Computed values

When tetragonal BaMn₂CmO₅ in P4/mmm, #123 is calculated with r²SCAN+U, the average volume per atom is 13 Å³ per atom.
We ran DFT-r2SCAN on tetragonal EuRh₂P₂ in I4/mmm, #139 and found that its max. atomic-sphere spin moment m_s is 6.65 Bohr magnetons.
When hexagonal ScCu₅ in P6/mmm, #191 is calculated with DFT-r2SCAN, the interband imaginary permittivity ε″ at 0.5 eV is 92, the interband imaginary permittivity ε″ at 0.75 eV is 64, the interband imaginary permittivity ε″ at 1 eV is 29, the interband imaginary permittivity ε″ at 1.25 eV is 17, the interband imaginary permittivity ε″ at 1.5 eV is 12 and the interband imaginary permittivity ε″ at 2 eV is 13.
When Pt2Cu3Zn4 in C2/m is calculated with DFT-r2SCAN, the partial DOS of Pt 5d states at E_F per eV and Pt atom is 0.18, the partial DOS of Cu 3d states at E_F per eV and Cu atom is 0.076 and the partial DOS of Zn 3d states at E_F per eV and Zn atom is 0.007.